Within an independent-particle absorption spectrum with spin-orbit coupling (r2SCAN, with HSE06's shift), AgBiO8W2 (C2/m, no. 12) (gap: HSE06, wavelength: 589, thickness: 500) is found to have a calculated height of the onset of absorption above the band gap with spin-orbit coupling of 0.15 eV, a refractive index at 589 nm with spin-orbit coupling of 2.38 and a birefringence at 589 nm with spin-orbit coupling of 0.135.

2H-MoTe2 (P63/mmc) (gap: HSE06, wavelength: 589, thickness: 500) was studied in an independent-particle absorption spectrum with spin-orbit coupling (r2SCAN, with HSE06's shift), where its calculated height of the onset of absorption above the band gap with spin-orbit coupling equals 0.26 eV, its refractive index at 589 nm with spin-orbit coupling equals 4.71 and its birefringence at 589 nm with spin-orbit coupling equals 0.807.

Within an independent-particle absorption spectrum with spin-orbit coupling (r2SCAN, with HSE06's shift), Bi2O6W (Aea2, no. 41) (gap: HSE06, wavelength: 589, thickness: 500) is found to have a calculated height of the onset of absorption above the band gap with spin-orbit coupling of 0.51 eV, a refractive index at 589 nm with spin-orbit coupling of 2.47 and a birefringence at 589 nm with spin-orbit coupling of 0.048.

AsK2Na (P63/mmc, no. 194) (gap: G0W0, wavelength: 589, thickness: 500) was studied in an independent-particle absorption spectrum with spin-orbit coupling (r2SCAN, with G0W0's shift), where its calculated height of the onset of absorption above the band gap with spin-orbit coupling equals 0.23 eV, its refractive index at 589 nm with spin-orbit coupling equals 2.79 and its birefringence at 589 nm with spin-orbit coupling equals 0.100.

ordered AlTe0.5Se0.5 (R3m, no. 160) (gap: G0W0, wavelength: 589, thickness: 500) was studied in an independent-particle absorption spectrum with spin-orbit coupling (r2SCAN, with G0W0's shift), where its calculated height of the onset of absorption above the band gap with spin-orbit coupling equals 0.69 eV, its refractive index at 589 nm with spin-orbit coupling equals 2.71 and its birefringence at 589 nm with spin-orbit coupling equals 0.138.